PW91 run on NbSSe, Bi_Nb in a sheet, 25% Bi (remark: doubtful) finished: workfunction = 5.73 eV
HSE06@PBE run on wurtzite AlN, (112̄0) slab, 9.4 Å film finished: IP = 6.76 eV; vs expt.: AlN (P63mc): ionisation energy = 9.5 eV (air-exposed epitaxial film, unchanged after sputter and anneal, synchrotron ARUPS)